## α-NaOH [Cmcm]
HSE06@PBE results
computed band gap: 4.6 eV

## CoRu3Si8 [No. 221]
revPBE results
density of states within about 0.4 eV of the Fermi level: 0.529 states/eV per atom